| compound | space group | system | theory | remark | result |
|---|---|---|---|---|---|
| RuInF6 | R-3m | - | DFT (r2SCAN) | not the ground state | shear modulus (VRH average) 7.40 GPa; Young's modulus (Voigt–Reuss–Hill average) 18.95 GPa; elastic stiffness c11 28.98 GPa; elastic stiffness c12 15.84 GPa; elastic stiffness c13 2.89 GPa; elastic stiffness c33 29.57 GPa |
| AsGe2Mg2P3 | C2 | ordering with P1 symmetry, 67% of pairs unlike | PET-MAD-S 1.6 (machine-learned potential) | - | V/N 23 Å³ per atom |
| CaAl2Bi2 | P63/mmc | - | DFT (r2SCAN) | - | elastic stiffness c44 25.86 GPa; ν_H 0.241; speed of sound (longitudinal, polycrystalline) 3.748 km/s; transverse sound velocity v_t of the polycrystalline aggregate 2.189 km/s; Debye temperature derived from elastic moduli 231.5 K |
| Be2ZnS2Se | Cmc21 | - | MACE-MPA-0 (machine-learned potential) | - | shear modulus (VRH average) 41.80 GPa; Young's modulus (Voigt–Reuss–Hill average) 106.7 GPa; ν_H 0.277; speed of sound (longitudinal, polycrystalline) 6.102 km/s; transverse sound velocity v_t of the polycrystalline aggregate 3.392 km/s; Debye temperature derived from elastic moduli 435.2 K |
| BiInSe2 | R3m | - | DSH | doubtful: the k-points may have missed a band edge, or a crossing of bands | calculated band-gap energy 0.6 eV |
| Ta3Os | Pm-3n | -1.5% uniaxial strain along [110] | DFT (r2SCAN) | - | theoretical density 17.98 g/cc; avg. NN distance r_NN 2.634 Å; d_min(Ta–first shell) 2.563 Å; maximum first-shell Ta–neighbour separation r_max 3.169 Å; mean transverse strain ε_trans 0.504 % |
| Ga2InN6Sc3 | Amm2 | - | SCAN | - | calculated minimum direct energy gap 1.361 eV |
| O4WZn | P2/c | uniaxial [001] strain of +1% | DFT-PBEsol | - | E(ε) − E(0) 0.628 meV per atom; uniaxial stress (tension positive) 2.004 GPa |